DFT results

Task: estimate the HSE result for LuAlCl$_6$ (Pnn2, orthorhombic).
Answer: calculated minimum direct band gap 5.65 eV

Task: estimate the r²SCAN result for α-CdUO$_4$.
Answer: calculated electronic band gap 2.3 eV

Q: What does PBEsol+DMFT at 600 K give for MnRuBr$_6$ (C2, monoclinic) (double counting: following, kelvin: 600)?
A: The share of the density of states projected onto magnetic ions at the poorer edge of that gap is 72 %.

Task: estimate the r²SCAN+rVV10 result for Cs2CaYBr6 (P-6m2).
Answer: density ρ 4.02 g cm⁻³, E$_{hull}$ (compound itself excluded from the hull) 58 meV/atom and cohesive energy 3.79 eV per atom

Q: What does r²SCAN give for NaCoNiAs$_2$ (I$\bar{4}$m2, tetragonal)?
A: The elastic shear modulus is 37 GPa and the Young's modulus is 93 GPa.

Q: What does HSE give for Ba$_3$HgTa$_2$O$_9$ (P$\bar{3}$m1, trigonal)?
A: The calculated electronic band gap is 4.7 eV.

Q: What does r²SCANh give for K2PdF4 (C2/m)?
A: The calculated minimum direct band gap is 3.80 eV and the density ρ is 3.62 g cm⁻³.

Task: estimate the r²SCAN+rVV10 result for TaTcTe$_4$ (Pmmn, orthorhombic).
Answer: density ρ 8.37 g cm⁻³, E$_{hull}$ (compound itself excluded from the hull) -7 meV/atom and cohesive energy 4.54 eV per atom